Calculated properties

monoclinic zirconium trisulphide (ZrS3) [P21/m], freestanding sheet, thickness 1 layer by r2SCAN+D3(BJ) -> ionisation energy 6.30 eV
tetragonal Cs2NiBrCl5 [I4mm] by EV93 -> computed largest gap near EF 5.238 eV, computed electronic gap between occupied and empty levels 0.681 eV